Simulation summary

| formula | space group | system | functional | remark | result |
|---|---|---|---|---|---|
| Hf3VC4 | Pm-3m | - | PBEsol | - | mean atomic volume 11.5 Å3/atom |
| Sc2Ag2C | R-3m | - | vdW-DF-cx | - | D(E) averaged from about 0.2 eV below to about 0.2 eV above E_F 0.463 states/eV per atom |
| In3PAs2 | P63mc | - | GFN1-xTB (tight binding) | - | elastic constant C44 13.21 GPa; ν (Hill average) 0.363; calculated Vickers hardness (empirical relation) 2.640 GPa; longitudinal sound velocity v_l (polycrystalline) 3.919 km s⁻¹; shear sound speed (polycrystalline) 1.819 km s⁻¹; θ_D from the mean sound velocity 202.0 K |
| BeHg3S4 | P-43m | - | PET-OMAD-S (machine-learned potential) | - | heat of formation -0.38 eV/atom |
| RbZnSb | P63/mmc | - | PET-MAD-S 1.6 (machine-learned potential) | - | G_Hill 19.85 GPa; VRH-averaged elastic modulus E 47.84 GPa; elastic constant C11 78.68 GPa; elastic constant C12 20.33 GPa; elastic constant C13 7.66 GPa; elastic constant C33 36.08 GPa |
| TlAuI2 | C2/m | [001] axis strained by +1%, remaining dimensions unchanged | r2SCAN | - | mean nearest-neighbour distance 2.736 angstrom; distance from iodine to the closest atom in its first coordination shell 2.575 angstrom; d_max from I to its first coordination shell 2.575 angstrom |
| CaBi2ZrO6 | R3 | P = 3 GPa | r2SCAN+D3(BJ) | without LO-TO splitting | highest optical phonon frequency at Γ 666 1/cm |
| SrRuHgH6 | R3m | - | PET-OMat-S+D3(BJ) (machine-learned potential) | - | elastic constant C44 13.84 GPa; ν (Hill average) 0.278; longitudinal sound velocity v_l (polycrystalline) 3.367 km s⁻¹; shear sound speed (polycrystalline) 1.866 km s⁻¹; θ_D from the mean sound velocity 278.0 K |